| crystal | space group | system | theory | result |
|---|---|---|---|---|
| Sr2Ti6O13 | C2/m, no. 12 | - | r2SCAN+U and HSE06 | static k value 39.7 |
| AgAl3As2Se2 | P-4m2, no. 115 | calculated at 600 K | r2SCAN meta-GGA | median group velocity of heat-carrying phonons along the direction of highest thermal conductivity 1.6 km s⁻¹; median τ of heat-carrying phonons along the κ_max direction 2.5 ps |